compound, symmetry, functional, reflectance trough wavelength [nm], reflectance R(λ_dip) [%]
tetragonal La₂RhIn₈, P4/mmm, r²SCAN, 740, 64
monoclinic SrCaY₂S₄, P2/m, r²SCAN, 490, 3
orthorhombic Sr₂Ga₂Ge₃, Cmcm, r²SCAN, 450, 51
monoclinic Mg₄Pt₂Ag₃, C2/m, r²SCAN, 410, 50
tetragonal RuIr₂Zn, P4/mmm, r²SCAN, 520, 62
orthorhombic SrCu₂AlSi, Imm2, r²SCAN, 630, 46
tetragonal Hf₂TiRu, P4/mmm, r²SCAN, 440, 42
hexagonal Ba₂SrSi₆, P6/mmm, r²SCAN, 500, 19
tetragonal RhCuAl₂, P4/mmm, r²SCAN, 510, 32
monoclinic Sc₄RuTe, P2₁/m, r²SCAN, 500, 42
rhombohedral LaRh₂Ga, R3̄m, r²SCAN, 620, 55
trigonal PbIr₂O₆, P3̄1m, r²SCAN, 430, 14
tetragonal Sr₂La₄Sb₃N₂, I4/mmm, r²SCAN+rVV10, 720, 30
orthorhombic SrZnBi₂, Pnma, r²SCAN+rVV10, 630, 39
hexagonal Zr₄InC₂Te, P6̄m2, r²SCAN, 420, 37
ScNiCuAl, F-43m, r²SCAN, 410, 34
cubic Ca₁₂Zn₆Sn, Im3̄, r²SCAN, 560, 58
tetragonal Sc₂AsO₂, I4/mmm, r²SCAN, 540, 9
Ca3Ir4Si4, I-43m, r²SCAN, 420, 31
TiCoPdZn, P4mm, r²SCAN, 510, 47
rhombohedral Ni₂RhSn₄, R3̄m, r²SCAN, 670, 51
cubic Fe₉Co₇, Pm3̄m, r²SCAN, 490, 51
tetragonal Y₄CuZn₃, P4/mmm, r²SCAN, 400, 44
BaCaAu2Ge2, P-3m1, r²SCAN, 700, 35
hexagonal HfAu₂Zn, P6₃/mmc, r²SCAN, 690, 39
hexagonal NbRuB, P6̄2m, r²SCAN, 510, 53
tetragonal SrAu₂In₂, I4/mmm, r²SCAN, 740, 65
TiCuZnSn, Pmmm, r²SCAN, 420, 41
Ti4VSi3, I4/mcm, r²SCAN, 660, 46
Ti7TaN8, Fm-3m, r²SCAN, 400, 12
orthorhombic Mg₅Ir₆Sn, Cmmm, r²SCAN, 670, 45
TiCrIrAl, F-43m, r²SCAN, 480, 47